Computed values

ZnLiB2 (space group P-6m2, hexagonal), under an applied pressure of 2 GPa | GGA-PBE | ΔV/V0: -1.974 %
Ir2RuWO8 (space group Cmmm, orthorhombic), (010) biaxial strain, ε = -0.5% | PET-OMat-S (machine-learned potential) | strain energy: 1.126 meV/atom | average in-plane stress (tensile positive): -3.206 GPa
AlB2-type NbB2 (space group P6/mmm), -1.2% biaxial strain in the (0001) plane | GGA-PBEsol | cell volume per atom: 9.0 Å3/atom
ZnAgSi (space group P-6m2, hexagonal) | GGA-PBE | D_calc: 6.521 g/cm3 | nearest-neighbor distance averaged over all atoms: 2.603 Å | cell length a: 4.304 Å | c-axis lattice parameter: 9.586 Å | mean bond length between the Ag site and its 12 nearest neighbours: 2.963 Å
AlTaTiC (space group P-6m2, hexagonal) | RPBE | density of electronic states g(E) within roughly 0.4 eV on either side of the Fermi level: 0.334 states/eV per atom
TaHfC (space group R3m, rhombohedral) | MS2 | density of electronic states g(E) within roughly 0.2 eV on either side of the Fermi level: 0.593 states/eV per atom | avg. Fermi velocity vF: 4.252 10⁵ m/s
Sn2CaBaO6 (space group P4/mmm, tetragonal) | WC (remark: doubtful) | hole effective mass mh* harmonically averaged over directions: 1.008 m_0
spinel WNa2O4, uniaxially strained by -4.5% along [111] | r²SCAN (remark: doubtful) | hole effective mass mh* harmonically averaged over directions: 4.232 m_0
TiZrPb2O6 (space group I4mm, tetragonal) | GGA-PBEsol | computed electronic band gap: 2.17 eV
CdK4P2 (space group R-3m, rhombohedral) | HSE06@PBE | computed minimum direct band gap: 1.550 eV
CuPtWTi (space group P4mm, tetragonal) | GGA-PBEsol | D_calc: 14.09 g/cm3 | nearest-neighbor distance averaged over all atoms: 2.615 Å | cell length a: 3.162 Å | c-axis lattice parameter: 5.781 Å | mean bond length between the Pt site and its 14 nearest neighbours: 2.828 Å
PtRu2Co3Si3 (space group Amm2, orthorhombic) | WC | net spin moment: 0.45 μB per atom
HgSiF6 (space group P4/mmm) | PBE+D3(BJ) | enthalpy of formation: -2.04 eV/atom
Al2AsSb (space group P4/mmm, tetragonal), under an applied pressure of 4 GPa | r²SCAN | cell length a: 3.854 Å | c-axis lattice parameter: 5.401 Å | D_calc: 5.188 g/cm3 | nearest-neighbor distance averaged over all atoms: 2.700 Å | shortest As–neighbor distance in the first coordination shell: 2.700 Å | maximum first-shell bond length around arsenic: 2.725 Å
Ga2PAs (space group R3m, rhombohedral), in the unit cell of In2PAs | GGA-PBEsol | bulk modulus B: 20 GPa
BiInK2I6 (space group Fm-3m, cubic), under an applied pressure of 3 GPa | GGA-PBEsol | computed electronic band gap: 0.00 eV
Pb3ZnSe4 (space group R-3m) | GFN1-xTB (tight binding) (remark: without LO-TO splitting) | highest phonon wavenumber at q = 0 (without LO–TO splitting): 189 cm-1
tetragonal HfO2, uniaxially strained by -2.4% along [001] | GGA-PBEsol | average Poisson strain: 0.283 %
Pb2AlNbO6 (space group P4/mmm), +1% biaxial strain in the (001) plane | GGA-PBE | εzz (z normal to the (001) plane): -0.829 %
SnSi3O8 (space group P3, trigonal) | GGA-PBE | cell volume per atom: 18.0 Å3/atom
Ti3C2Ge (space group P63/mmc, hexagonal) | GGA-PBEsol | cell volume per atom: 12.0 Å3/atom
RhHgPb4 (space group I422) | PET-OMAD-S (machine-learned potential) | enthalpy of formation: 0.01 eV/atom
Cd2GeSiO6 (space group R3, rhombohedral), uniaxially strained by +1.6% along [0001] | r²SCAN | cell volume per atom: 10.9 Å3/atom
In3P2Sb (space group P3m1, trigonal) | PET-OMat-S (machine-learned potential) | lowest q = 0 optical phonon frequency ν_opt (minus sign if imaginary): 37.98 cm-1
H2PtO2 (space group P-3m1), on the lattice of H2NiO2 | rev-vdW-DF2 | nearest-neighbor distance averaged over all atoms: 1.237 Å | mean bond length between the Pt site and its 6 nearest neighbours: 2.190 Å
ZrHfNi4Si4 (space group Cmmm, orthorhombic), uniaxially strained by +0.5% along [010] | GGA-PBEsol | computed electronic band gap: 0.00 eV
TiW (space group Pm-3m) | PW91 (remark: doubtful: it includes the strain energy of another functional's geometry) | energy relative to the P4/mmm phase: -56.57 meV/atom
cubic AgK2SbCl6 | PET-OMat-S (machine-learned potential) | lowest q = 0 optical phonon frequency ν_opt (minus sign if imaginary): -58.98 cm-1
Sn4Cu2AuCo (space group P2/m, monoclinic), (001) biaxial strain, ε = -1% | GGA-PBEsol | cell volume per atom: 18.6 Å3/atom
In4PAs3 (space group Pmm2, orthorhombic) | GGA-PBE | cell volume per atom: 28.8 Å3/atom
NbTaC2 (space group Pmma, orthorhombic) | PET-OMat-S (machine-learned potential) | cell volume per atom: 13.3 Å3/atom
GeSi4 (space group Cm), +0.5% biaxial strain in the (100) plane | PBE0@PBE | computed minimum direct band gap: 2.142 eV